{"compound": "Ca6S6Se2Zr", "space_group": "Fm-3m", "method": "PET-OMat-S (machine-learned potential)", "formation energy [eV/atom]": -2.0}
{"compound": "ClCsF6", "space_group": "R-3", "method": "HSE06 hybrid DFT", "formation energy [eV/atom]": -1.1}
{"compound": "Ti2NiB2", "space_group": "P4/mbm", "system": "on the lattice of Ti2RuB2", "method": "optB86b-vdW", "theoretical energy gap [eV]": 0.0}
{"compound": "Sn3TeSe5", "space_group": "R3", "method": "r2SCAN+D3(BJ)", "remark": "without LO-TO splitting", "highest Γ-point phonon frequency [1/cm]": 241}